m-HfO₂, complex formed by a magnesium-for-hafnium substitution and the oxygen vacancy (MgHf–VO), on the O site with 3 Hf neighbours at a mean 2.08 Å, net spin 1 μB at charge -1 and 0 μB at charge -2, in a metastable form at charge -2 by r2SCAN meta-GGA -> ΔQ (-1/-2) 2.76 amu^½ Å, largest shift in atomic position between the relaxed -1 and -2 charge states 0.15 Å
otherwise clean Ge(001)-2×1 under −3.0% in-plane strain, reaction SiH3* → SiH2* + H* (decomposition of an adsorbed fragment; the group's H moves to a surface Ge atom that is three or more bonds from its site, and its Si atom bonds to a surface Ge atom that is two bonds from its site) at the two atoms of one dimer (Ge-SiH3 and Ge-H), 2.41 nm² cell by r2SCAN+rVV10 (remark: not checked against measurements) -> reaction energy to the product at the most stable site found -0.33 eV